Computed values

According to r2SCAN, IrFe4Cr (F-43m) has a formation energy per atom of 0.00 eV atom⁻¹. According to r2SCAN, Dy2Te4SO14 (P-1) has a formation energy per atom of -1.93 eV atom⁻¹. At the r2SCAN level, CoFe14Cr (Cmmm) shows a formation energy per atom of -0.01 eV atom⁻¹. According to r2SCAN+rVV10, C16H18Br2N2Zn (P21/m) has a formation energy per atom of -0.13 eV atom⁻¹. According to r2SCAN, NbAcON2 (P4mm) has a formation energy per atom of -2.05 eV atom⁻¹. At the r2SCAN level, Ga2VTi (P4/mmm) shows a formation energy per atom of -0.42 eV atom⁻¹. According to r2SCAN, RhLaSi3 (I4mm) has a formation energy per atom of -0.86 eV atom⁻¹. At the r2SCAN level, Pt3IrLa2Sb4 (P-4m2) shows a formation energy per atom of -0.89 eV atom⁻¹.